Within the relaxation of a second structure type (r²SCAN), PdH (Fm-3m) is found to have a calculated Kohn–Sham gap change on transformation to the zincblende phase of 0.00 eV and a volumetric change ΔV/V on adopting the sphalerite (B3) structure of 7.9 %.